Simulation summary

formula	space group	system	method	remark	relative energy vs. R3c ordering [meV/atom]
lithium bismuthate	No. 148	-	PBEsol	-	29.92
GaAlO3	No. 155	R32 atomic arrangement with 88% mixed pairs	MACE-MPA-0 (machine-learned potential)	-	7.245
ScGaO3	R-3	R-3 order with 38% unlike pairs	r2SCAN	doubtful: it includes the strain energy of another functional's geometry	0.320